| compound | space group | case | theory | result |
|---|---|---|---|---|
| Ba2CuSi | R3m | - | PET-OMAD-S (machine-learned potential) | lowest zone-center optical phonon frequency (negative if imaginary) 54.96 cm^-1 |
| Ta2Si | I4/mcm | +2.4% equibiaxial strain in (110), other strain components zero | DFT-PBEsol | lowest zone-center optical phonon frequency (negative if imaginary) 95.33 cm^-1 |
| Ga3AlN4 | R3m | -0.8% strain applied along the [11-20] axis | GFN1-xTB (tight binding) | lowest zone-center optical phonon frequency (negative if imaginary) 74.42 cm^-1 |
| Nb3VC2N2 | R-3m | - | PET-OMat-S (machine-learned potential) | lowest zone-center optical phonon frequency (negative if imaginary) -91.26 cm^-1 |
| RbMgBi | P4/nmm | -2.25% equibiaxial strain in (110), other strain components zero | PET-OMat-S (machine-learned potential) | lowest zone-center optical phonon frequency (negative if imaginary) 48.74 cm^-1 |
| Ta5Pt | Cmmm | - | DFT (r2SCAN) | lowest zone-center optical phonon frequency (negative if imaginary) 82.23 cm^-1 |
| RbO2Cl | Cmcm | ε_biax = +1% in the (001) plane | r2SCAN+D4 | lowest zone-center optical phonon frequency (negative if imaginary) 25.47 cm^-1; direction-averaged optical dielectric constant 2.463; isotropically averaged refractive index n(λ → ∞) 1.569 |
| HfPdCuSi2 | I-4m2 | - | hybrid DFT (HSE06) | lowest zone-center optical phonon frequency (negative if imaginary) 105.3 cm^-1 |